Calculated properties

Crystal & Case & Method & Remark & Log10 of the rate constant of molecular desorption in s⁻¹ (150 °C) \\
\hline
amorphous HfO$_{2}$ with 6.7 OH/nm² & HfCl4 adsorbed on a full inhibitor layer of octylphosphonic acid (bound by OctPO3H2 + OH* → PC8H17O3* + H* + H2O; 5.0 per nm²), lateral cell area: 1.19 nm² & transition-state theory on HSE06-D3(BJ)//r2SCAN+rVV10 & not checked against measurements; one patch of a glass that a learned potential made; the reference layer relaxed to a lower form; with estimated vibrations & 12.8 \\